First-principles data

Si(100)(2×1) with two F atoms per dimer (one on each Si), etch step (*Si)2(*SiF)SiF + HF(g) → (*Si)2SiF2 + *SiHF (HF breaking the Si-Si dimer bond; biaxially strained by +2%), A_cell = 1.23 nm²
functional: transition-state theory on r2SCAN+rVV10
remark: this method missed its lab check on barriers
log10 of the reaction rate per free site in s⁻¹ from the gas phase at 1 Torr and 25 °C: -15.3
log10 of the reaction rate per free site in s⁻¹ from the gas phase at 1 Torr and 250 °C: -7.4
log10 of the reaction rate per free site in s⁻¹ from the gas phase at 1 Torr and 600 °C: -3.0
log10 of the elementary-step rate constant in s⁻¹ from the adsorbed state at T = 25 °C: -11.2
log10 of the elementary-step rate constant in s⁻¹ from the adsorbed state at T = 250 °C: -1.1
log10 of the elementary-step rate constant in s⁻¹ from the adsorbed state at T = 600 °C: 4.3

α-cristobalite SiO2(101) slab with 4.9 single Si–OH groups per square nanometer of surface, reaction O-H* + SiH3(NMe2) → O-SiH3* + HNMe2 (first ligand exchange), A_cell = 1.63 nm²
functional: transition-state theory on rev-vdW-DF2//r2SCAN+rVV10
remark: r2SCAN+rVV10 missed its lab check on barriers
log10 of the reaction rate per free site (s⁻¹) from the gas phase at 1 Torr and 100 °C: 4.3
log10 of the reaction rate per free site (s⁻¹) from the gas phase at 1 Torr and 200 °C: 3.3
log10 of the reaction rate per free site (s⁻¹) from the gas phase at 1 Torr and 300 °C: 2.8
log10 of the reaction rate per free site (s⁻¹) from the gas phase at 1 Torr and 400 °C: 2.4
log10 surface reaction rate constant (s⁻¹, from the adsorbed state, 100 °C): 6.7
log10 surface reaction rate constant (s⁻¹, from the adsorbed state, 200 °C): 7.7

Si0.5Ge0.5(100)-(2×1):H surface (one H per dimer atom), reaction Si-H* + BCl3 → Si-BCl2* + HCl (ligand exchange on a hydrogen-ended surface), in-plane supercell area 1.22 nm²
functional: transition-state theory on r2SCAN+rVV10
remark: not checked against measurements; one random arrangement of the alloy
log10 of the reaction rate per free site in s⁻¹ from the gas at 1 Torr and 100 °C: -13.8
log10 of the reaction rate per free site in s⁻¹ from the gas at 1 Torr and 200 °C: -10.4
log10 of the reaction rate per free site in s⁻¹ from the gas at 1 Torr and 300 °C: -8.2
log10 of the reaction rate per free site in s⁻¹ from the gas at 1 Torr and 400 °C: -6.6
log10 k_ads→TS (k in s⁻¹) at 100 °C: -6.3
log10 k_ads→TS (k in s⁻¹) at 200 °C: -2.3